Calculated properties

reaction Rh(acac)(cod)* → Rh(acac)* + cod* on Rh(211) precovered with 7.9 O per nm², 1.78 nm² cell, acac: acetylacetonate, cod: 1,5-cyclooctadiene by harmonic transition-state theory on r²SCAN+rVV10//rev-vdW-DF2 (remark: the same calculation in rev-vdW-DF2 missed its lab check on clean surfaces' barriers; the surface itself rearranges; any barrier to entering the layer is left out; DFT didn't follow the whole path; the slab's lower magnetic state isn't used; may be too fast, as any rise to the separated fragments isn't counted) -> log₁₀ of the reaction probability per gas-surface collision at 300 °C, without blocking by the layer -0.4
formation of CoCl* and Cl* from CoCl2* on the Co/Si-terminated CoSi(100) slab with CH3 preadsorbed at a surface density of 6.8 nm⁻², 1.17 nm² cell by harmonic transition-state theory on r²SCAN+rVV10//rev-vdW-DF2 (remark: the same calculation in rev-vdW-DF2 missed its lab check on clean surfaces' barriers; the barrier may be too high, as the path starts above the reactants' lowest state; the energy of spin polarization is rev-vdW-DF2's; the layer rearranges into a higher form than its reference, and a lower one may exist; the slab's lower magnetic state isn't used) -> log₁₀ of the reaction probability per gas-surface collision at 300 °C, without blocking by the layer 0.0
hydroxylated bixbyite Y2O3(111), with 3.1 bridging OH per nm², Ti atom (in C6H18N3Ti; bonded to 3 N, and to O of the surface) of the adsorbed product of the step O-H* + Ti(NMe2)4 → O-Ti(NMe2)3* + HNMe2, coverage 0.52 per nm² by r²SCAN+rVV10 (remark: the product may have lower forms) -> length of the shortest titanium–nitrogen bond 1.90 Å, longest Ti–N bond length 2.03 Å, d(Ti–O_surf) 1.71 Å, height along the surface normal, measured from the adsorbate-free slab's topmost heavy atom 1.6 Å
4H-carborundum, vanadium-on-silicon substitution, 4H polytype, charge 0, spin 1/2, on the quasi-cubic site of Si, about Cs symmetry, nucleus: Si with 4 C at 1.88 to 1.90 Å, 3.13 Å from the atom with the most spin by DD-PBE0 on HSE06 geometries -> Voronoi atomic spin population ρ 0.000 electrons
Cu migration in bulk Ir by DFT (r2SCAN) (remark: this method missed its lab check) -> E(substitutional Cu) − E(most stable Cu state there) 0.00 eV, E(Cu_Ir + V_Ir pair) − E(most stable Cu state there) 1.66 eV
BaF2(111), reaction Ba* + 2 F* + H2(g) → Ba vacancy + BaHF(g) + HF(g) at a top Ba atom (originally bonded to 7 F), 1.48 nm² cell by ωB97M-V//r²SCAN+rVV10 (remark: r2SCAN+rVV10 missed its lab check on which materials etch) -> ΔE_rxn per atom removed (overall reaction) 8.46 eV
reaction Ru(dmpd)2* → Ru(dmpd)* + dmpd* on Ru(0001) precovered with 5.0 H per nm², 1.59 nm² cell, dmpd: 2,4-dimethylpentadienyl by harmonic transition-state theory on optB88-vdW//rev-vdW-DF2 (remark: the same calculation in rev-vdW-DF2 missed its lab check on clean surfaces' barriers; the barrier may be far too high, as the path may not begin at the reactant's lowest pose; the search may have missed a lower arrangement of the layer; any barrier to entering the layer is left out; DFT didn't follow the whole path; the saddle is mainly another motion than the bond's breaking; may be too fast, as any rise to the separated fragments isn't counted) -> log₁₀ of the reaction probability per gas-surface collision at 300 °C, without blocking by the layer -0.2
a-In2O3, 108 O atoms, defect-free, quenched sample 6 by HSE06 on r²SCAN geometries (remark: such values missed their lab check; a learned potential made the glass) -> mean absolute ¹⁷O quadrupolar coupling constant C_Q over all sites 3.22 MHz, magnitude of the ¹⁷O quadrupole coupling constant C_Q averaged over the 31 atoms with 3 metal nearest neighbors 5.07 MHz, magnitude of the ¹⁷O quadrupole coupling constant C_Q averaged over the 76 atoms with 4 metal nearest neighbors 2.47 MHz
CdTe:As (F-43m, N_As = 2.3×10²⁰ cm⁻³, 1.56% of Te sites), periodic array of neutral dopants, at the undoped r2SCAN+rVV10 lattice, no spin-orbit coupling by DFT (r2SCAN) (remark: not checked against measurements) -> root-mean-square matrix element for hole scattering by dopants, multiplied by the cell volume, at wavevector transfer 0.42 Å⁻¹ and 0.12 eV from the band edge 58 eV Å³
Ta5N6 (tantalum nitride) (space group No. 193), Y_i center by DFT (r2SCAN) (remark: not checked against measurements; the ideal crystal is unstable in this method) -> E_sol(Y) vs. bulk Y -0.05 eV
La-substituted polar orthorhombic Hf0.25Zr0.75O2 with La on 12.5% of cation sites and 3.12% of the O sites vacant to compensate it, stress-free, one quasi-random Zr21Hf7La4O62 cell by DFT (PBEsol) (remark: the polar phase is strongly distorted) -> mean static relative permittivity at constant strain 30.1, ε_a at fixed strain (static, long axis) 25.0, static dielectric tensor component ε_22 at constant strain 31.6, ε_33^S (static, polar axis c) 33.7
amorphous In-Zn-O with In:Zn = 1:5, O atom (of a hydroxyl; neighbours Zn at 1.93 Å (which has 4 O), Zn at 1.97 Å (4 O); H at 0.982 Å; 0.98 Å from the defect) at interstitial H (charge +1; as a hydroxyl; nearest metals Zn at 2.4 Å, Zn at 2.6 Å, Zn at 2.6 Å, Zn at 2.8 Å and Zn at 2.9 Å) by LAK on r²SCAN geometries (remark: such values missed their lab check; a learned potential made the glass; includes a lasting rearrangement of the glass; the sign means little, as η is near 1) -> ¹⁷O quadrupolar coupling constant C_Q -5.59 MHz, EFG tensor asymmetry 1
amorphous Al2O3 with 7.2 OH per nm², C atom (bonded to 2 H and 2 C; C-C 1.53 to 1.54 Å) of intact adsorbed BuPO3H2, coverage 0.45 per nm² by r²SCAN on r²SCAN+rVV10 geometries (remark: one small patch, and a learned potential made the glass; the surface is metastable, as it has a lower form) -> ground-state Bader charge of C 0.11 e, QTAIM charge of C in the presence of the core hole, including the hole's charge -1.03 e, extra electrons in the adsorbate's Bader volumes with the core hole relative to the ground state (overestimate of charge transfer) 0.09
pristine Cu(100), Sn atom (in C6H18N3Sn; bonded to 3 N, and to 2 Cu of the surface) of reacted Sn(NMe2)4 (split into C6H18N3Sn (on Cu) and C2H6N (on Cu)), coverage 0.99 per nm² by r²SCAN on r²SCAN+rVV10 geometries (remark: other products may be lower) -> ground-state Bader charge of Sn 1.41 e, QTAIM charge of Sn in the presence of the core hole, including the hole's charge 1.49 e, extra electrons in the adsorbate's Bader volumes with the core hole relative to the ground state (overestimate of charge transfer) 0.84
w-aluminium nitride, Li_Al–Mg_Al pair, charge 0, spin 3/2, about Cs symmetry by DD-PBE0 on HSE06 geometries -> summed spin population Σρ(Al) 0.01 electrons, summed spin population Σρ(Li) 0.11 electrons, summed spin population Σρ(Mg) 0.01 electrons, summed spin population Σρ(N) 2.87 electrons
a shorted capacitor of wurtzite Al0.67Sc0.33N (0001) between Ru(0001) electrodes, 8 cation planes thick, ordered alloy with zigzag chains of the rarer cation, hcp Ru strained to fit the film, abrupt single-domain model, with 1 N added for each outermost cation at its top interface, polarized away from the top interface, at the interface that the polarization points toward by r²SCAN+rVV10 (remark: not checked against measurements) -> number of contacts from film Al to electrode Ru, normalized by interface area 15.7 per nm², shortest Al(film)–Ru(electrode) distance 2.59 Å, mean separation of film Al and electrode Ru atoms in contact across the interface 2.84 Å, number of contacts from film Sc to electrode Ru, normalized by interface area 14.5 per nm², shortest Sc(film)–Ru(electrode) distance 2.78 Å, mean separation of film Sc and electrode Ru atoms in contact across the interface 3.24 Å